Simulation summary

[HSE06 on r2SCAN geometries] SiC (F-43m), As on Si's site at the C core of the 90° Shockley partial, Burgers vector 1/6⟨112⟩, line along ⟨110⟩, glide plane (111), core structure: glide set, with the double-period reconstruction, one defect per 12.3 Å of line (remark: the same calculation in r2SCAN missed its lab check in Si): segregation energy to the dislocation for charge state +1, sign chosen so that positive means attraction = 0.25 eV
[r2SCAN meta-GGA] Si (Fd-3m), Mg on Si's site at the perfect 60° dislocation, Burgers vector 1/2⟨110⟩, line along ⟨110⟩, glide plane (111), core structure: glide set, with a 5/7 ring and its core atoms paired along the line, one defect per 15.4 Å of line (remark: this method missed its lab check): segregation energy to the dislocation for charge state +1, sign chosen so that positive means attraction = 1.86 eV, segregation energy to the dislocation for charge state 0, sign chosen so that positive means attraction = 1.85 eV, segregation energy to the dislocation for charge state -1, sign chosen so that positive means attraction = 1.62 eV
[dielectric-dependent r2SCAN hybrid on r2SCAN geometries] AlN (P6₃mc), O_i at a pure-edge threading dislocation with b = 1/3⟨11-20⟩, Burgers vector 1/3⟨11-20⟩, line along [0001], glide plane (1-100), core structure: 4 ring, one defect per 10.0 Å of line (remark: the same calculation in r2SCAN missed its lab check in Si; the clean core has a lower form, which was corrected for; the core shifts or is rebuilt, so it depends on the defects' spacing): binding energy to the dislocation (positive = attractive) for a mid-gap Fermi level, charge state -1 at the core and 0 in the bulk = 5.44 eV